DFT results

Hf2ZrS2Se4 (C2/m) by HSE06+D3 → length of lattice vector a 14.12 Å, unit-cell edge length b 3.709 Å, unit-cell parameter c 8.931 Å, density ρ 6.151 g/cm^3, ⟨d_NN⟩ 2.606 Å, conventional unit-cell parameter β 107.0 °
potassium bismuth telluride KBiTe2 (R-3m, #166) by HSE06 → length of lattice vector a 4.548 Å, unit-cell parameter c 24.84 Å, density ρ 5.635 g/cm^3, ⟨d_NN⟩ 3.252 Å, separation of the closest pair of atoms 3.151 Å
Sn3Ge2S5Se5 (P1, #1), P atom occupying a S lattice site (site 2 of 5), 1 in 10 by r2SCAN+D3(BJ) → length of lattice vector a 3.658 Å, unit-cell edge length b 8.748 Å, unit-cell parameter c 11.37 Å, average distance from the impurity site to the 3 nearest atoms 2.536 Å, volume change per atom -0.659 %
Y3PtIn5 (P31m) by r2SCAN → length of lattice vector a 7.487 Å, unit-cell parameter c 4.456 Å
Ge3S2Se (P2_1/m, #11) by r2SCAN+rVV10 → length of lattice vector a 5.785 Å, unit-cell edge length b 3.665 Å, unit-cell parameter c 12.43 Å, conventional unit-cell parameter β 98.83 °
nevskite (bismuth monoselenide) by r2SCAN+rVV10 → length of lattice vector a 4.220 Å, unit-cell parameter c 23.39 Å; vs lab value: a = 5.99 Å (298 K)
lanthanum vanadium nitride LaVN2 (P3_1, #144) by r2SCAN → length of lattice vector a 5.577 Å, unit-cell parameter c 6.632 Å
pyrite-type tin dioxide (Pa-3, #205), Ta atom occupying a Sn lattice site, 1 in 8 by r2SCAN → length of lattice vector a 5.124 Å, average distance from the impurity site to the 6 nearest atoms 2.018 Å, volume change per atom 1.341 %